Computed values

formula & symmetry & case & theory & result \\
\hline
Cu2PS4 & I-42m & - & DFT-r2SCAN & density of states within about 0.2 eV of the Fermi level 0.943 states/eV per atom \\
SrPd2In & P6_3/mmc & +1% [11-20] uniaxial strain & HSEsol & density of states within about 0.2 eV of the Fermi level 0.370 states/eV per atom; energy relative to the unstrained cell 0.990 meV/atom; uniaxial stress, positive in tension 1.355 GPa \\
Ge3C & R-3m & at the lattice parameters of Si3C & BEEF-vdW & density of states within about 0.2 eV of the Fermi level 0.172 states/eV per atom \\
PtAu2 & P-3m1 & - & DFT-HSE06 & density of states within about 0.2 eV of the Fermi level 0.322 states/eV per atom; mean Fermi velocity 10.41 10⁵ m/s \\
SrPtAgGe2 & I-4m2 & - & DFT-PBEsol & density of states within about 0.2 eV of the Fermi level 0.486 states/eV per atom; shear modulus (Hill average) 33.93 GPa; Young's modulus (Hill average) 89.97 GPa; elastic constant C11 143.7 GPa; elastic constant C12 40.51 GPa; elastic constant C13 68.89 GPa \\
TiIr & P4/mmm & - & DFT-HSE06 & density of states within about 0.2 eV of the Fermi level 0.590 states/eV per atom; mean Fermi velocity 5.693 10⁵ m/s \\
CV2 & P-3m1 & - & HISS & density of states within about 0.2 eV of the Fermi level 0.283 states/eV per atom \\
NbVCN & P-6m2 & - & MN15-L & density of states within about 0.2 eV of the Fermi level 0.406 states/eV per atom; spin polarisation near the Fermi level 3.04 %; largest spin moment on one atom 1.059 μB \\
Au5Sn & R32 & -0.75% uniaxial strain along [0001] & PBEsol+D3(BJ) & density of states within about 0.2 eV of the Fermi level 0.287 states/eV per atom \\
Nb3Ni2 & I4/mmm & - & optB88-vdW & density of states within about 0.2 eV of the Fermi level 0.985 states/eV per atom \\
K2ScRuO6 & Fm-3m & at the lattice parameters of K2LaRuO6 & DFT-r2SCAN & density of states within about 0.2 eV of the Fermi level 0.519 states/eV per atom \\
TaWSe3S & Pm & biaxially strained by +1.5% in the (001) plane & r2SCAN+D3(BJ) & density of states within about 0.2 eV of the Fermi level 0.444 states/eV per atom; energy relative to the unstrained cell 6.999 meV/atom; mean in-plane stress, positive in tension 3.517 GPa \\
Zr2Co & I4/mcm & - & optB86b-vdW & density of states within about 0.2 eV of the Fermi level 1.156 states/eV per atom \\
D019 WCo3 & - & biaxially strained by -2% in the (0001) plane & PBEsol+SOC & density of states within about 0.2 eV of the Fermi level 0.849 states/eV per atom; largest spin moment on one atom 0.291 μB; largest orbital moment on one atom, in size 0.010 μB \\
Nb4W2Mo3 & P-3m1 & - & optB86b-vdW & density of states within about 0.2 eV of the Fermi level 0.523 states/eV per atom \\
HfPd6Zn & P4/mmm & biaxially strained by +0.75% in the (001) plane & r2SCAN+D3(BJ)-ATM & density of states within about 0.2 eV of the Fermi level 0.727 states/eV per atom; energy relative to the unstrained cell 0.618 meV/atom; mean in-plane stress, positive in tension 0.968 GPa \\